Simulation summary

Mg3Zn3S2Te3Se (Cm, No. 8), ε_[010] = -1%, uniaxial by PET-OMat-S (machine-learned potential) => energy relative to the unstrained cell 0.501 meV/atom, uniaxial stress, positive in tension -0.582 GPa
NiAs-type AlAs (P63/mmc, No. 194), ε_[0001] = -1%, uniaxial by DFT-PBEsol => density of states within about 0.2 eV of the Fermi level 0.188 states/eV per atom, mean Fermi velocity 7.044 10⁵ m/s, energy relative to the unstrained cell 0.439 meV/atom, uniaxial stress, positive in tension -0.863 GPa
Ag2CdGeS2TeSe (P1, No. 1) by hybrid DFT (HSE06) => calculated band gap 1.07 eV
Zn2Ni3Si (R-3m, No. 166) by hybrid DFT (HSE06) => calculated band gap 0.00 eV
Sr3PtO4 (I4/mmm), on the lattice of Ba3PtO4 by DD-r2SCANH => calculated band gap 3.83 eV
BaPbS2 (Pm, No. 6), constrained to the BaSnS2 lattice by r2SCAN+SOC => calculated band gap 1.21 eV
Hg3Mg2Zn2Se7 (P1, No. 1) by DFT (r2SCAN) => electron effective mass 0.10 electron masses
ordered Ba0.5Sr0.5Fe2PAs (Amm2, No. 38) by DFT (LDA) => density of states within about 0.4 eV of the Fermi level 0.715 states/eV per atom
SrGaTaO5 (C2/c, No. 15) by WC (remark: doubtful: it includes the strain energy of another functional's geometry) => formation energy -2.70 eV per atom
Y2CrN (R-3m, No. 166), (0001) in-plane biaxial strain of -1.5% by DFT-PBEsol => volume 18.5 Å³ per atom
CaHg2Sb2 (P-3m1, No. 164) by DFT-PBEsol => density 8.043 g/cm³, mean distance to the nearest neighbour 2.924 Å, lattice constant a 4.700 Å, lattice constant c 7.390 Å, mean distance from the Hg site to its 4 nearest neighbours 2.896 Å
NbWMo2 (P4/mmm, No. 123) by hybrid DFT (HSE06) (remark: without LO-TO splitting) => highest zone-center phonon 280 cm⁻¹